Simulation summary

Crystal  Space group  Functional  Remark  Maximum zone-center phonon frequency (no LO-TO splitting) [1/cm]
Be2SSe  I-42d  LDA  without LO-TO splitting  648